Formula & Method & Ev(Ag2SiO3) - Ev(NaMgAs) [eV] & Ec(Ag2SiO3) - Ec(NaMgAs) [eV] \\
\hline
tetragonal NaMgAs(001) with an orthorhombic Ag2SiO3(001) overlayer & r2SCAN+rVV10 with HSE06 band edges & -1.62 & -1.36 \\